Simulation summary

formula & system & method & remark & Arrhenius activation energy of molecular desorption (250 °C) [eV] & log10 of the rate constant of molecular desorption in s⁻¹ (150 °C) & log10 of the rate constant of molecular desorption in s⁻¹ (250 °C) & log10 of the rate constant of molecular desorption in s⁻¹ (350 °C) \\
\hline
non-crystalline SiO2 with 4.1 surface OH groups per square nanometer & isopropoxodimethylaluminium adsorbed on a full inhibitor layer of (dimethylamino)trimethylsilane (bound by SiMe3(NMe2) + H* → SiC3H9* + C2H7N; 2.8 per nm²), less one molecule per cell,, 1.45 nm² cell & transition-state theory on HSE06-D3(BJ)//r2SCAN+rVV10 & not checked against measurements; one patch of a glass that a learned potential made; the slab has a lower form; with estimated vibrations & 1.09 & 7.0 & 9.5 & 11.2 \\